Computed values

## the gas-phase dissociative ionization e⁻ + NbO(OMe)3 → Nb(OMe)3 + O⁺ + 2 e⁻
B2GP-PLYP-D3(BJ)//ωB97X-D3(BJ) results
remark: not checked against measurements
thermochemical reaction threshold ΔE(0 K): 21.48 eV

## gas-phase dissociation IrCp(CO)(PF3)⁻ → Ir(CO)(PF3) + Cp⁻
ωB97M-V//ωB97X-D3(BJ) results
remark: not checked against measurements
energy change on dissociation at 0 K: 2.79 eV

## reaction [CrCl4(H2O)2]⁻ + Cl⁻ ⇌ [CrCl5(H2O)]²⁻ + H2O in aqueous solution
PBE0-D3(BJ)/SMD//B3LYP-D4 with 12 explicit outer waters results
remark: the same calculation in ωB97M-V/SMD missed its lab check; the method's mean absolute error on like measurements is 2.2 log units
log10 of the complex formation constant at 25 °C: -7.9

## regular Si-Si bond near the Si4O5N2/Si(001) interface, 0.1 Å into the amorphous Si4O5N2 from interface 2, total charge 0, reaction: among the atoms of Si-Si + H2O, a step that breaks Si-Si and O-H and forms Si-H, Si-O and Si-H
HISS results
remark: one path at one site in one model; a more direct path may be much lower; not checked against measurements
Ea,fwd: 2.40 eV
ETS − EFS: 0.76 eV